Calculated properties

Crystal	Space group	Case	Functional	Remark	Result
Ru3CoAl4	-	thin (100)-oriented layer, about 8 Å thick ({110} on the underlying cubic axes), with Cu for the outermost Al	hybrid DFT (HSE06)	-	DOS near EF (about ±0.2 eV) 0.230 states/eV per atom; spin polarisation in the vicinity of the Fermi level -15.91 %; maximum spin magnetic moment on a single atom 2.030 Bohr magnetons
Sc3GaO	#194	(10-10)-oriented surface, 5.3 Å film	hybrid DFT (HSE06)	doubtful	DOS near EF (about ±0.2 eV) 0.374 states/eV per atom
Ti3MoCo2	-	(101) film, about 9 Å thick ({310} on the underlying cubic axes)	DFT (LDA)	-	DOS near EF (about ±0.2 eV) 1.095 states/eV per atom
Ca2BiS	#166	-	r2SCAN+SOC	-	DOS near EF (about ±0.2 eV) 0.349 states/eV per atom; mean carrier speed at the Fermi energy 5.443 10⁵ m/s
FeCoPtNi	#160	(11-20)-oriented surface, 6.5 Å film	hybrid DFT (HSE06)	-	DOS near EF (about ±0.2 eV) 0.255 states/eV per atom; spin polarisation in the vicinity of the Fermi level -12.85 %; maximum spin magnetic moment on a single atom 3.377 Bohr magnetons
Nb5In2	#12	(100)-oriented surface, 9.9 Å film	vdW-DF3-opt2	-	DOS near EF (about ±0.2 eV) 0.821 states/eV per atom
Au4In2Sb	#166	(11-20)-oriented surface, 9.0 Å film	HSE12	-	DOS near EF (about ±0.2 eV) 0.235 states/eV per atom
TaPd3	Pmmn	-	hybrid DFT (HSE06)	-	DOS near EF (about ±0.2 eV) 0.374 states/eV per atom
ScSe5	#63	nanosheet, 1 layer	r2SCAN+rVV10+SOC	doubtful	DOS near EF (about ±0.2 eV) 0.303 states/eV per atom
ZrNb2WN4	#156	(11-20)-oriented surface, 7.4 Å film	BLYP	-	DOS near EF (about ±0.2 eV) 0.507 states/eV per atom
Sc4CoCu3	#123	(110)-oriented surface, 11.2 Å film	hybrid DFT (HSE06)	-	DOS near EF (about ±0.2 eV) 0.530 states/eV per atom; spin polarisation in the vicinity of the Fermi level 4.11 %; maximum spin magnetic moment on a single atom 1.604 Bohr magnetons
TaWCN	#187	-	hybrid DFT (HSE06)	-	DOS near EF (about ±0.2 eV) 0.108 states/eV per atom
RhPt2Pd8	#12	(001)-oriented surface, 11.8 Å film	hybrid DFT (HSE06)	-	DOS near EF (about ±0.2 eV) 1.091 states/eV per atom
ordered CuS0.5Te0.5	#99	nanosheet, 2 layers	DFT (LDA)	-	DOS near EF (about ±0.2 eV) 0.659 states/eV per atom
Zr2IrZn	P21/m	(100) surface, 10.1 Å film	DFT (r2SCAN)	-	DOS near EF (about ±0.2 eV) 0.767 states/eV per atom
RuCoCuAl	#216	-	DFT (PBEsol)	-	DOS near EF (about ±0.2 eV) 1.180 states/eV per atom; mean carrier speed at the Fermi energy 2.689 10⁵ m/s; spin polarisation in the vicinity of the Fermi level -41.04 %; Voigt–Reuss–Hill shear modulus 76.64 GPa; E_Hill 204.1 GPa; elastic tensor component C11 240.6 GPa